{"compound": "B2CTe", "system": "point defect Sb_Te in a sheet, 25% Sb", "method": "PBEsol", "remark": "doubtful: differences from other cells or methods may come from unequal k-meshes, smearings or other settings", "work function [eV]": 3.18}
{"compound": "HfSSe", "system": "sheet", "method": "PBEsol", "harmonic mean of the directional hole effective masses [mₑ]": 0.170}